crystal & space group & theory & mean Bader basin volume (C) [Å³] & mean Bader basin volume (H) [Å³] & mean Bader basin volume (B) [Å³] & mean Bader basin volume (O) [Å³] & mean Bader basin volume (N) [Å³] & mean Bader basin volume (F) [Å³] \\
\hline
C15H10BF2NO & P-1 & r²SCAN+rVV10 & 10.1 & 6.0 & 1.1 & 14.8 & 11.6 & 15.9 \\